Compound	Symmetry	System	Theory	Result
TaWC	P31m, No. 157	-	r²SCAN	magnetic moment per atom 0.00 μB per atom
K2BaBi2	R-3m	-	r2SCAN+rVV10	mean atomic volume 39.3 Å³/atom
CaAu	Pm-3m	-	r²SCAN	magnetic moment per atom 0.00 μB per atom
CdZn3Sb8	P21	temperature: 600, bands: hse06, doping: 19	r2SCAN's bands fitted to HSE06's (with spin-orbit coupling)	bandgap of the input band structure (HSE06 with spin-orbit coupling, negative if the bands overlap) 1.15 eV
SrAgAl3	I4mm, No. 107	-	r²SCAN	magnetic moment per atom 0.00 μB per atom
PdSnSe	Pca21, No. 29	-	vdW-DF3-opt2	enthalpy of formation -0.50 eV/atom
(101)-oriented ScSbTe surface	P4/nmm, No. 129	-	r2SCAN+rVV10	surface formation energy 0.61 J m-2
TmAgPo2	P-3m1, No. 164	carriers: holes	PBEsol, with HSE06's band energies	acoustic scattering fraction of the p-type resistivity ρac/ρ (nearest 5%) 10 %; hole DOS effective mass from the HSE06 band structure 0.58 m0